Computed values

## Cs2SiAs2 in Ibam
HSE06 results
computed band gap: 1.8 eV

## Co₄GeC₁₃O₁₃ in P1̄, No. 2
r²SCAN+rVV10 results
density: 2.40 g/cm³
energy above competing phases: 389 meV/atom
cohesive energy: 5.84 eV/atom

## Be₂Zn₃Al₅As₅Te₅ in P222₁, No. 17
r2SCAN results
volume: 24 Å³/atom

## Hf₂ZrCN₂ in P6₃/mmc, No. 194
r2SCAN results
bulk modulus: 261 GPa

## GdBiTaV5O18 in P1
r2SCAN results
bulk modulus: 36 GPa

## WO₂Cl₂ in Cc, No. 9
r²SCAN+D4 results
net magnetic moment: 0.0 μB/atom

## AlZr₃Si₂Se₃ in P2₁/m, No. 11
r2SCAN results
volume: 19 Å³/atom

## MgRh₂Pb in Pmma, No. 51
r2SCAN results
density: 10.89 g/cm³
energy above competing phases: 98 meV/atom
cohesive energy: 4.12 eV/atom
states at Fermi level: 0.37 per eV per atom